compound, space group, system, theory, remark, result, lab value
Fe3N8, No. 166, parallel (FM) spin order, DFT-r2SCAN, -, largest local spin magnetic moment μ_spin 1.161 Bohr magnetons, -
CrGaB2O6, No. 148, "two-up, one-down spin sequence", DFT-PBEsol, -, largest local spin magnetic moment μ_spin 2.802 Bohr magnetons; total energy with respect to the solution started from parallel spins 0.514 meV per Cr atom, -
Cr3Zn3O8, R-3m, spins parallel, DFT-r2SCAN, -, largest local spin magnetic moment μ_spin 2.252 Bohr magnetons, -
CoMn2NbO6, No. 1, -, DFT-PBEsol, -, largest local spin magnetic moment μ_spin 3.600 Bohr magnetons, -
UPt, No. 63, ε_biax = +2.4% in the (001) plane, WC, doubtful: a label or description may not fit the structure that was computed, largest local spin magnetic moment μ_spin 0.887 Bohr magnetons, -
La2FeScSe6, Fm-3m, -, DFT-r2SCAN, doubtful, largest local spin magnetic moment μ_spin 0.990 Bohr magnetons, -
MnRhAsO, No. 59, 90° spiral magnetic order, DFT-HSE06, -, largest local spin magnetic moment μ_spin 4.294 Bohr magnetons, -
rhombohedral La2MnNiO6, No. 148, -, DFT-r2SCAN, -, largest local spin magnetic moment μ_spin 2.978 Bohr magnetons, "La2MnNiO6 (double perovskite): ordered moment 3 μB (ceramic, for Mn, neutron diffraction)"